First-principles data

r2SCAN run on V2RuIr5 [Pbam] finished: formation energy = -0.48 eV/atom
r2SCAN run on Cr₃Ge₂V₃ [No. 155] finished: formation energy = -0.21 eV/atom
r2SCAN run on InIr₂Nb₂ [No. 127] finished: formation energy = -0.48 eV/atom
r2SCAN run on Ir₂LaNi₃ [No. 65] finished: formation energy = -0.39 eV/atom
r²SCAN+rVV10 run on ZrGeTe3Se [Cmc21] finished: formation energy = -0.67 eV/atom
r²SCAN+rVV10 run on Br₂CeI₂ [No. 15] finished: formation energy = -1.47 eV/atom
r²SCAN+U+rVV10 run on Na4AgVCl8 [Cmmm] finished: formation energy = -1.70 eV/atom
r2SCAN run on CrFe₅Ir₆ [No. 71] finished: formation energy = -0.18 eV/atom